Calculated properties

MgHN (Ama2), (110) surface, 5.3 Å film
functional: HISS
electron affinity: 2.05 eV